First-principles data

We ran RPBE on r2SCAN geometries on a Ga dopant on a N site in N5Ta4 (I4/m) (most favorable crystallographically distinct site) (remark: not checked against measurements) and found that its solution energy of Ga relative to bulk Ga and N2 is 4.36 eV.
We ran PBEsol on r2SCAN geometries on a Li dopant on a Si site in titanium disilicide (Cmcm) (lowest-energy inequivalent site, rich limits bounded by the elemental phases or spontaneous vacancy formation, competing compounds not considered) (remark: not checked against measurements) and found that its dissolution energy of Li from bulk Li (Ti-rich) is -0.64 eV and its dissolution energy of Li from bulk Li (Si-rich) is 0.37 eV.
When Zr on Al's site in Ni2Al3 (P-3m1) (the lowest of the inequivalent sites) is calculated with DFT-r2SCAN (remark: not checked against measurements), the heat of solution of zirconium (references: bulk Zr and bulk Al) is 1.21 eV.
When an Os dopant on a N site in ditantalum nitride (P-31m) (most favorable crystallographically distinct site) is calculated with optB86b-vdW on r2SCAN geometries (remark: not checked against measurements), the solution energy of Os relative to bulk Os and N2 is 8.08 eV.